Calculated properties

r2SCAN meta-GGA run on N_i at the tetragonal WSi2(110)/Ta-terminated WC-type TaN(0001) coincidence-lattice interface, most stable interstitial site, solute density one per 0.71 nm², cells matched 4:9 at the surfaces, in-plane twist 0.2°, TaN strains 3.1% and 2.3% (remark: not checked against measurements; an idealized interface, with no sites tried inside the TaN) finished: segregation energy relative to an interstitial site in bulk WSi2 (negative = favourable) = -4.54 eV
DFT (PBEsol) run on interstitial B at the (211) TB in C11b-type WSi2, area per solute atom of 0.85 nm² (remark: not checked against measurements) finished: segregation energy at the most stable site, relative to an interstitial site in bulk WSi2 (negative = favourable) = -1.85 eV